DFT results

- NaCa3Ni2Co2N4 (space group Cmm2): PBEsol ρ_calc 4.21 g/cm^3, energy relative to competing phases 61 meV atom⁻¹, DOS at the Fermi level 0.44 per eV per atom
- Bi5 Ni1 Rh4 (space group #63): r²SCAN+rVV10 average volume per atom 19.6 Å³ per atom
- B24 Si5 (space group #1): r²SCAN+rVV10 magnetic moment 0.00 Bohr magnetons per atom
- Be1 Fe3 Si2 Zr3 (space group #189): r2SCAN average volume per atom 15.2 Å³ per atom